Calculated properties

[DFT (PBE)] tetragonal HfTiO4 in P-42_1m, #113, uniaxial [100] strain of -1% (remark: doubtful): conduction-band effective mass = 3.59 m₀
[WC] rhombohedral NaLiBi2O6 in R3, #146: conduction-band effective mass = 0.32 m₀
[DFT (PBEsol)] cubic K2SeBr6 in Fm-3m, #225, +1% (001) biaxial strain: conduction-band effective mass = 0.31 m₀
[DFT (PBE)] cubic perovskite BaTiO3, +1% (001) biaxial strain: conduction-band effective mass = 0.62 m₀; vs experiment: unstrained BaTiO3 (phase not stated): electron mass = 10 m_e (smallest effective mass, slightly oxygen-deficient)
[WC] trigonal Al3AsSb2 in P3m1, #156, -3% (10-10) biaxial strain (remark: doubtful: the gap is so narrow that the bands may be inverted): conduction-band effective mass = 0.11 m₀
[DFT (PBEsol)] monoclinic Al5PAs4 in Cm, #8, constrained to the Ga5PAs4 lattice (remark: doubtful): conduction-band effective mass = 0.31 m₀
[DFT (r2SCAN)] orthorhombic MgSiN2, +2% (010) biaxial strain: conduction-band effective mass = 0.35 m₀
[r2SCAN+D3(BJ)] monoclinic Zn3Bi2S2Cl8 in C2/m, #12: conduction-band effective mass = 0.78 m₀
[DFT (PBE)] monoclinic Cs2ClBr in C2/m, #12, +1.6% biaxial strain parallel to (001), zero out-of-plane strain: conduction-band effective mass = 0.41 m₀
[rev-vdW-DF2] AlB3N4 in Pmm2, at 4.5 GPa: conduction-band effective mass = 0.90 m₀
[DFT (PBEsol)] tetragonal Hg2HfSe4 in I-4, #82 (remark: doubtful): conduction-band effective mass = 0.49 m₀
[DFT (PBE)] monoclinic TaVO5 in Cm, #8, uniaxial [100] strain of +3%: conduction-band effective mass = 3.48 m₀
[r2SCAN+rVV10] trigonal Sc2Ge2Te5 in P-3m1, #164, -0.5% (11-20) biaxial strain (remark: doubtful): conduction-band effective mass = 0.49 m₀
[GLLB-SC] tetragonal SnSiO4 in I-4, #82: conduction-band effective mass = 0.68 m₀
[DFT (PBEsol)] tetragonal Mg5Zn2O7 in I4/mmm, #139: conduction-band effective mass = 0.29 m₀
[DFT (PBE)] monoclinic RbFeTe2 in C2/c, #15, +0.75% (100) biaxial strain (remark: doubtful): conduction-band effective mass = 2.42 m₀
[DFT (LDA)] HfTeO4 in Cmmm (remark: doubtful): conduction-band effective mass = 0.43 m₀
[PBE+D3(BJ)] hexagonal TlGaS2 in P-6m2, #187: conduction-band effective mass = 0.09 m₀
[DFT (r2SCAN)] trigonal InBN2 in P3m1, #156: conduction-band effective mass = 0.18 m₀
[DFT (r2SCAN)] orthorhombic Ba4HfZrTi2O12 in Amm2, #38, +1% (100) biaxial strain: conduction-band effective mass = 0.89 m₀
[LAK] orthorhombic SrPbPBr in Pmm2, #25 (remark: doubtful): conduction-band effective mass = 0.75 m₀
[DFT (LDA)] β-HGaO2: conduction-band effective mass = 0.29 m₀
[DFT (LDA)] hexagonal WMoTe4 in P-6m2, #187: conduction-band effective mass = 0.42 m₀
[DFT (PBEsol)] orthorhombic BaSrZr2O6 in Amm2, #38, uniaxial [001] strain of -0.5%: conduction-band effective mass = 0.51 m₀
[DFT (PBE)] Cd3ZnSe4 in P3m1, -2.25% biaxial strain in the (0001) plane, other dimensions held: conduction-band effective mass = 0.08 m₀
[DFT (PBEsol)] orthorhombic GaBO2S in Ima2, #46, under +1.2% shear between [010] and [001]: conduction-band effective mass = 0.36 m₀
[DFT (PBEsol)] monoclinic YSc4In3N8 in Pm, #6, +2% biaxial strain parallel to (001), zero out-of-plane strain: conduction-band effective mass = 0.34 m₀
[DFT (PBEsol)] rock-salt SrS in Fm-3m, +3% uniaxial strain along [001] (remark: doubtful): conduction-band effective mass = 0.41 m₀
[DFT (r2SCAN)] orthorhombic CdZnS2 in Ima2, #46: conduction-band effective mass = 0.17 m₀
[DFT (PBEsol)] trigonal ScTlMo2O8 in P-3m1, #164 (remark: doubtful): conduction-band effective mass = 1.30 m₀
[optB88-vdW] GeC3O8 in C2, +1.5% biaxial strain in the (001) plane: conduction-band effective mass = 0.89 m₀
[DFT (PBE)] B4PAsSb2 in Pm: conduction-band effective mass = 0.31 m₀